Calculated properties

With DFT-r2SCAN, we obtain for monoclinic Na2Ti3O7 (P2_1/m, no. 11) a minimum titanium–oxygen bond distance d_min of 1.72 Å and a minimum sodium–oxygen bond distance d_min of 2.23 Å.
Calculations on electrons in Y2ZnO4 (C2/m) with HSE06 + spin-orbit coupling yield a thermoelectric power at 600 K and a carrier density of 1e+18 cm⁻³ of -507 μV K⁻¹, a thermoelectric power at 600 K and a carrier density of 1e+19 cm⁻³ of -311 μV K⁻¹ and a thermoelectric power at 600 K and a carrier density of 1e+20 cm⁻³ of -134 μV K⁻¹.
Calculations on tetragonal LiFe2F6 (P4_2nm, no. 102) with r2SCAN+U yield a Li RMS displacement per axis at 298 K of 0.126 Å, a Fe RMS displacement per axis at 298 K of 0.083 Å and a F RMS displacement per axis at 298 K of 0.108 Å.
Calculations on conduction electrons in chalcostibite CuSbS2 with HSE06 + spin-orbit coupling yield a thermoelectric power at 900 K and a carrier density of 1e+18 cm⁻³ of -744 μV K⁻¹, a thermoelectric power at 900 K and a carrier density of 1e+19 cm⁻³ of -546 μV K⁻¹, a thermoelectric power at 900 K and a carrier density of 1e+20 cm⁻³ of -348 μV K⁻¹ and a thermoelectric power at 900 K and a carrier density of 1e+21 cm⁻³ of -156 μV K⁻¹.